GeH4 (germane) (C2/c) was studied in rev-vdW-DF2, where its median photon energy of the optical transitions equals 5.139 eV and its ΔE relative to P212121 equals 122.6 meV atom⁻¹. tetragonal BaTiO3 (P4mm) (+5.4% shear strain between [100] and [001]) was studied in r2SCAN, where its median photon energy of the optical transitions equals 7.154 eV, its strain-induced change in total energy equals 11.93 meV atom⁻¹ and its shearing stress (τ) equals 5.888 GPa. strontium tungsten sulfide (SrW2S6) (C2/m) was studied in r2SCAN, where its median photon energy of the optical transitions equals 3.200 eV. Within PBEsol, Na2TeF6 (P-31c) is found to have a median photon energy of the optical transitions of 7.830 eV and a relative energy vs. P312 ordering of -1.523 meV atom⁻¹. Within optPBE-vdW, HgCN2 (P21/c) is found to have a median photon energy of the optical transitions of 5.875 eV. barium lead oxide (BaPb2O3) (C2/c) (at p = 2 GPa) was studied in PBEsol, where its median photon energy of the optical transitions equals 4.978 eV. Al2O3 (Pna21) was studied in PBEsol, where its median photon energy of the optical transitions equals 12.43 eV. CsKO8BrCl (R3m) was studied in SCAN, where its median photon energy of the optical transitions equals 12.11 eV. Within r2SCAN, BaMgNH (P6_3mc) is found to have a median photon energy of the optical transitions of 5.227 eV. Ca2TiGeO6 (I4/m) was studied in TASK, where its median photon energy of the optical transitions equals 9.053 eV. Within PBEsol, ZrGeO4 (zirconium germanate) (C2/m) is found to have a median photon energy of the optical transitions of 8.479 eV. N (nitrogen) (Pa-3) was studied in rev-vdW-DF2, where its median photon energy of the optical transitions equals 11.09 eV. Within r2SCAN, Ba2SnO2Se2 (P21/m) is found to have a median photon energy of the optical transitions of 6.209 eV. lithium lutetium chloride (LiLuCl4) (I4_1/a) was studied in r2SCAN, where its median photon energy of the optical transitions equals 9.618 eV. Cs2CdSbH (P2_1/m) was studied in mBJ, where its median photon energy of the optical transitions equals 4.273 eV. Within G0W0+BSE, NaF5 (I41/amd) is found to have a median photon energy of the optical transitions of 1.836 eV. C2N2Te (Cmce) was studied in rVV10, where its median photon energy of the optical transitions equals 6.574 eV. Within PBEsol, Rb3ScF6 (rubidium hexafluoroscandate) (Fm-3m) is found to have a median photon energy of the optical transitions of 15.11 eV. PbTe (lead telluride) (P6_3/mmc) (+2% strain along [0001], no Poisson relaxation) was studied in TASK, where its median photon energy of the optical transitions equals 3.344 eV. Within rSCAN, Ti2Cl3Br3 (Amm2) (+3% (010) biaxial strain) is found to have a median photon energy of the optical transitions of 4.134 eV. tantalum rhenium telluride (TaReTe4) (Pmma) was studied in HSE06, where its median photon energy of the optical transitions equals 3.499 eV. Within HSE06+BSE, PoBiBr (P3m1) (+3% [11-20] uniaxial strain) is found to have a median photon energy of the optical transitions of 2.982 eV. scrutinyite-type tin dioxide was studied in SCAN, where its median photon energy of the optical transitions equals 9.566 eV. Within DD-RSH-CAM, 2H-tungsten diselenide (P6_3/mmc) (strained +3.38% in shear between [1-100] and [11-20]) is found to have a median photon energy of the optical transitions of 4.801 eV.